Simulation summary

GaN (gallium nitride), Mn at the Ga position neighboring S at the N position, charge 0, Cs symmetry, local vibrational mode: the highest of 3, in a phonon gap by DFT-r2SCAN (remark: its lab check passed, but had no case like this) -> isotopic shift of the harmonic frequency on replacing the defect's ³²S with ³⁴S -9.2 1/cm
bixbyite indium oxide, Mo at the In position neighboring a native O interstitial, charge +1, C1 symmetry, local vibrational mode: the highest of 6, mainly a stretch of Mo-O by DFT-r2SCAN (remark: its lab check passed, but had no case like this) -> change in harmonic vibrational frequency upon ¹⁸O labeling of the ¹⁶O atom of the defect -25.5 1/cm, change in harmonic vibrational wavenumber when one ¹⁶O located 2.40 Å from the defect's oxygen is replaced by ¹⁸O -8.0 1/cm